Simulation summary

freestanding (101)-oriented tetragonal Hf0.5Zr0.5O2 (P42/nmc) thin film with a thickness of 6 cation layers, clean (1×2) surface unit cell, Hf planes alternating with Zr planes, indexed to a 3.6 × 3.6 × 5.2 Å bulk cell | r2SCAN+rVV10 (remark: not checked against measurements) | ⟨d_bond⟩ in cation layer 1 from the higher-E_vac face: 2.135 Å | ⟨d_bond⟩ in cation layer 2 from the higher-E_vac face: 2.152 Å | ⟨d_bond⟩ in cation layer 3 from the higher-E_vac face: 2.151 Å | ⟨d_bond⟩ in cation layer 4 from the higher-E_vac face: 2.148 Å | ⟨d_bond⟩ in cation layer 5 from the higher-E_vac face: 2.144 Å | ⟨d_bond⟩ in cation layer 6 from the higher-E_vac face: 2.129 Å
a free-standing (100) film of 8 cation layers cut from tetragonal (P42/nmc) ZrO2, indexed on a 3.6 × 3.6 × 5.2 Å cell, with 1 × (O added as a peroxide) on each face per 37 Å² cell | r2SCAN+rVV10 (remark: not checked against measurements; it may have no barrier to the lower form; only metastable) | ⟨d_bond⟩ in cation layer 1 from the surface (both faces averaged): 2.106 Å | ⟨d_bond⟩ in cation layer 2 from the surface (both faces averaged): 2.177 Å | ⟨d_bond⟩ in cation layer 3 from the surface (both faces averaged): 2.171 Å | ⟨d_bond⟩ in cation layer 4 from the surface (both faces averaged): 2.164 Å
freestanding HfO2 membrane with (111) faces and 5 cation layers, derived from the polar oIII polymorph (Pca2_1), [001] polar axis, oxygen replaced with nitrogen on the positive face and with fluorine on the negative, 1 per face per 45 Å² cell | r2SCAN+rVV10 (remark: not checked against measurements) | ⟨d_bond⟩ in cation layer 1 from the P+ face: 2.113 Å | ⟨d_bond⟩ in cation layer 2 from the P+ face: 2.143 Å | ⟨d_bond⟩ in cation layer 3 from the P+ face: 2.130 Å | ⟨d_bond⟩ in cation layer 4 from the P+ face: 2.130 Å | ⟨d_bond⟩ in cation layer 5 from the P+ face: 2.106 Å